{"compound": "ordered In0.5Al0.5N", "space_group": "R3m", "system": "neutral In-on-Al antisite (In_Al) (site 1 of 2), 32-site supercell", "method": "M05", "calculated largest eigenvalue gap in the neighborhood of the Fermi level [eV]": 2.522, "calculated electronic gap between occupied and empty levels [eV]": 2.522, "observed": "In0.5Al0.5N (alloy, wurtzite, P63mc): optical gap = 2.56 eV (film, sputtered on sapphire, degenerate n-type 10^20-10^21 cm-3, Burstein-Moss shifted)"}
{"compound": "KLaO2", "space_group": "P63/mmc", "method": "HSE06", "calculated largest eigenvalue gap in the neighborhood of the Fermi level [eV]": 5.237, "calculated electronic gap between occupied and empty levels [eV]": 5.237}
{"compound": "AcK2LaS4", "space_group": "P2/m", "system": "Zr replacing La (Zr_La), site fraction 1/4", "method": "DD-PBE0", "calculated largest eigenvalue gap in the neighborhood of the Fermi level [eV]": 2.692, "calculated electronic gap between occupied and empty levels [eV]": 1.227, "net μ_spin per cell [μB]": 1, "largest on-site spin moment [μB]": 0.560}
{"compound": "rhombohedral β-CCuNS", "system": "Ge replacing S (Ge_S), site fraction 1/8", "method": "HSE06", "calculated largest eigenvalue gap in the neighborhood of the Fermi level [eV]": 1.707, "calculated electronic gap between occupied and empty levels [eV]": 0.000, "observed": "CCuNS (β, R3m): optical gap = 3.6 eV (p-type, absorption edge at 345 nm, diffuse reflectance)"}
{"compound": "GeIn2MgO6", "space_group": "R3", "system": "N replacing O (N_O) (site 2 of 2), site fraction 1/24", "method": "r2SCAN", "calculated largest eigenvalue gap in the neighborhood of the Fermi level [eV]": 1.435, "calculated electronic gap between occupied and empty levels [eV]": 1.435}
{"compound": "ordered In0.875Al0.125As", "space_group": "R3m", "method": "HSEsol", "calculated largest eigenvalue gap in the neighborhood of the Fermi level [eV]": 0.455, "calculated electronic gap between occupied and empty levels [eV]": 0.455}
{"compound": "Ge2O7SrZr", "space_group": "C2", "system": "Cl replacing O (Cl_O) (site 3 of 4), site fraction 1/21", "method": "DD-RSH-CAM", "calculated largest eigenvalue gap in the neighborhood of the Fermi level [eV]": 3.445, "calculated electronic gap between occupied and empty levels [eV]": 3.300, "net μ_spin per cell [μB]": 1, "largest on-site spin moment [μB]": 0.301}
{"compound": "CsVF3", "space_group": "Pm-3m", "system": "neutral Cs vacancy, 40-atom cell", "method": "TASK", "calculated largest eigenvalue gap in the neighborhood of the Fermi level [eV]": 2.687, "calculated electronic gap between occupied and empty levels [eV]": 0.000}